Calculated properties

Ti5VMn4 [P4/mmm] by r²SCAN -> volume 14.8 Å³ per atom
Y12Co6Sb [Im-3] by r²SCAN -> volume 24.2 Å³ per atom
LaPdBi [F-43m] by r²SCAN+rVV10 -> volume 27.2 Å³ per atom
Ti13Si3 [Pmm2] by r²SCAN -> volume 16.0 Å³ per atom
Sr2Mg3InSn4 [P-4m2] by r²SCAN -> volume 28.6 Å³ per atom
MgPuI4 [P2/m] by r²SCAN+rVV10 -> volume 37.6 Å³ per atom
Y2Rh2Si3 [Cmcm] by r²SCAN -> volume 17.5 Å³ per atom
YNi2Cu [R-3m] by r²SCAN -> volume 15.9 Å³ per atom
Mo2TcSe4 [P-1] by r²SCAN -> volume 22.0 Å³ per atom
Sc2CSe [R-3m] by r²SCAN -> volume 16.3 Å³ per atom
BaAuP [P2_13] by r²SCAN+rVV10 -> volume 25.5 Å³ per atom
Ba5Sr [Cmmm] by r²SCAN -> volume 65.0 Å³ per atom
BaMnTeO6 [P312] by r²SCAN+U -> volume 14.7 Å³ per atom
Ni3Pd3Sn2 [Pmmm] by r²SCAN -> volume 14.3 Å³ per atom
V3Ir4Zn [P4/mmm] by r²SCAN -> volume 13.8 Å³ per atom
ZrFe4Ga8 [I4/mmm] by r²SCAN -> volume 14.3 Å³ per atom